O-precovered Ru(0001) (0.25 ML, hcp sites, 2×2), Si atom (bonded to H, and to O and 2 Ru of the surface) of intact adsorbed SiH2, coverage 0.99 per nm²; RPBE ΔSCF on r²SCAN+rVV10 geometries (remark: not checked against measurements; a bond of the surface opens); XPS chemical shift of Si 2p3/2 vs. Si bonded to 2 H in SiH2(g) (adsorbate-free surface work function added): -3.57 eV
dried a-SiO2 with strained, exposed Si atoms and 1.4 free OH groups per nm², Si atom (bonded to 4 O) of intact adsorbed Si(OEt)4, coverage 0.69 per nm²; PBEsol ΔSCF on r²SCAN+rVV10 geometries (remark: not checked against measurements; one small patch, and a learned potential made the glass; the surface is metastable, as it has a lower form; at best metastable, as a reacted form is lower); core-level Si 2p3/2 binding-energy shift (relative to Si bonded to 4 O in gaseous Si(OEt)4): 1.43 eV
hydroxylated α-Al2O3(0001) substrate with 5.1 × 10¹⁴ terminal and 5.1 × 10¹⁴ bridging OH groups per cm², Si atom (in C4H13N2Si; bonded to H and 2 N, and to O of the surface) of the adsorbed product of the step O-H* + SiH(NMe2)3 → O-SiH(NMe2)2* + HNMe2, coverage 0.73 per nm²; PBEsol ΔSCF on r²SCAN+rVV10 geometries (remark: not checked against measurements; the product may have lower forms); shift in Si 2p3/2 binding energy relative to Si bonded to H and 3 N in SiH(NMe2)3 gas: 0.33 eV
AlN(0001), with three F for every four top Al atoms, Si atom (in ClH2Si; bonded to 2 H and Cl, and to F of the surface) of reacted SiH2Cl2 (split into ClH2Si (on Al and F) and Cl (on Al)), coverage 1.00 per nm²; HSE06 ΔSCF on r²SCAN+rVV10 geometries (remark: not checked against measurements; the slab has an unscreened polarization field; other products may be lower); Si 2p3/2 BE shift relative to gas-phase SiH2Cl2 (Si bonded to 2 H and 2 Cl): 1.03 eV
bare C54-TiSi2(001), Si atom (bonded to 2 H and 2 N, and to Si and 2 Ti of the surface) of intact adsorbed SiH2(NHtBu)2, coverage 0.64 per nm²; PBEsol ΔSCF on r²SCAN+rVV10 geometries (remark: not checked against measurements; the thin slab distorts; the surface is metastable, as it has a lower form; at best metastable, as a reacted form is lower); core-level Si 2p3/2 binding-energy shift (relative to Si bonded to 2 H and 2 N in gaseous SiH2(NHtBu)2, after adding the adsorbate-free surface's work function): -1.13 eV
clean W(110), Si atom (in Cl3Si; bonded to 3 Cl, and to 3 W of the surface) of the adsorbed product of the step SiCl4 → SiCl3* + Cl*, coverage 0.88 per nm²; PBEsol ΔSCF on r²SCAN+rVV10 geometries (remark: not checked against measurements; the product may have lower forms); XPS chemical shift of Si 2p3/2 vs. Si bonded to 4 Cl in SiCl4(g) (adsorbate-free surface work function added): -3.77 eV
bare (-111) surface of monoclinic ZrO2, Si atom (in C3H9Si; bonded to 3 C, and to O of the surface) of reacted SiMe3F (split into C3H9Si (on O) and F (on Zr)), coverage 0.75 per nm²; HSE06 ΔSCF on r²SCAN+rVV10 geometries (remark: not checked against measurements; other products may be lower); core-level Si 2p3/2 binding-energy shift (relative to Si bonded to F and 3 C in gaseous SiMe3F): -1.10 eV
clean Ir(111), Si atom (in C8H20N2Si; bonded to 2 N, and to 2 Ir of the surface) of reacted SiH2(NHtBu)2 (split into C8H20N2Si (on Ir) and 2 × H (on Ir)), coverage 0.63 per nm²; r²SCAN ΔSCF on r²SCAN+rVV10 geometries (remark: not checked against measurements; other products may be lower); core-level Si 2p3/2 binding-energy shift (relative to Si bonded to 2 H and 2 N in gaseous SiH2(NHtBu)2, after adding the adsorbate-free surface's work function): -0.80 eV; initial-state part of the Si 2p3/2 shift (relative to Si bonded to 2 H and 2 N in gaseous SiH2(NHtBu)2, after adding the adsorbate-free surface's work function): 2.26 eV; final-state (screening) part of the Si 2p3/2 shift (relative to Si bonded to 2 H and 2 N in gaseous SiH2(NHtBu)2, after adding the adsorbate-free surface's work function): -3.06 eV